Compound, Symmetry, Theory, Lowest ω_opt(Γ) (< 0 if imaginary) [cm-1]
NaLiY2Se4, C2/m, MACE-MPA-0 (machine-learned potential), 75.40